Calculated properties

| formula | space group | functional | remark | net magnetization [Bohr magnetons per atom] |
|---|---|---|---|---|
| MgCu6Ga6 | Immm | r2SCAN meta-GGA | - | 0.00 |
| Sc₃Hf₆Co₈ | P2/m | r2SCAN meta-GGA | - | 0.38 |
| CuHf₄S₈ | F-43m | r2SCAN meta-GGA | - | 0.00 |
| Pb₇TcS₂₄ | Cm | r²SCAN+rVV10 | the magnetic order is undecided | 0.09 |
| Ge₇Se₁₂Cl₄ | P-4 | r²SCAN+rVV10 | - | 0.00 |
| Zr₃SnO₈ | P-4m2 | r2SCAN meta-GGA | - | 0.00 |
| Sc₂Zr₃Hg₄B₈ | R-3m | r2SCAN meta-GGA | - | 0.00 |
| Ti2BiO | Cmmm | r2SCAN meta-GGA | - | 0.00 |
| BiCuF₈ | P-1 | HSE06+D3 | the magnetic order is undecided | 0.10 |
| Er₂RhSi₃ | P6₃/mmc | r²SCAN+rVV10 | 4f moments left out | 0.00 |
| LiBiO3 | Pccn | r2SCAN meta-GGA | - | 0.00 |
| ScTaGe | Pnma | r2SCAN meta-GGA | the magnetic order is undecided | 0.17 |
| NiTa₂₄S₄₉ | Cm | r2SCAN meta-GGA | the magnetic order is undecided | 0.03 |
| Ni₂₀Sn₃B₆ | Fm-3m | r2SCAN meta-GGA | - | 0.00 |
| PbSc7In7TiF48 | P1 | r²SCAN0 | - | 0.00 |
| Zr(CN₂)₂ | P4₂/mnm | r2SCAN meta-GGA | - | 0.00 |
| Sr₈MgFe₄WO₂₀ | P4/n | r²SCAN+U | the magnetic order is undecided | 0.47 |
| BeCdGe2As4 | I-4 | HSE06 hybrid DFT | - | 0.00 |
| ordered CsTaTe₁.₅S₁.₅ | Amm2 | r²SCAN+rVV10 | - | 0.00 |
| TiNiAl₂ | Cmcm | r²SCAN+rVV10 | the magnetic order is undecided | 0.00 |
| Be3TeSe2 | I-4m2 | r²SCAN+rVV10 | - | 0.00 |
| TaIr₄Ge | Cmmm | r2SCAN meta-GGA | - | 0.00 |
| Mg₃Ge₂Nb₂O₁₂ | P-1 | r²SCAN+U | - | 0.00 |
| GdFe15InSi15O48 | P1 | r²SCAN+U | the magnetic order is undecided | 0.24 |
| Ti₄Ge₃Sb₅ | P-42m | r2SCAN meta-GGA | - | 0.00 |
| Na₃Dy₄Cu₂₄NiO₃₂ | R-3 | r²SCAN+U | 4f moments left out; the magnetic order is undecided | 0.01 |
| Ag2HgGeTe4 | P-42m | r²SCAN+rVV10 | - | 0.00 |
| TiNiB3 | Cmcm | r2SCAN meta-GGA | the magnetic order is undecided | 0.06 |
| AuCu3-type YPt₃ | - | r2SCAN meta-GGA | - | 0.00 |
| LiRhAl₂ | P-3m1 | r2SCAN meta-GGA | - | 0.00 |
| Hg₃TeS₂ | Cc | r²SCAN+rVV10 | - | 0.00 |
| FeCo₂Pt₆ | P-31m | r2SCAN meta-GGA | - | 0.00 |